Simulation summary

optPBE-vdW gives ZnCd2Hg4STe6 (Cm) (remark: doubtful: it includes the strain energy of another functional's geometry) an energy of mixing ΔE_mix (reference states: Cd3Hg4STe6 and Zn3Hg4STe6, both in space group Cm) of -1.616 meV per atom.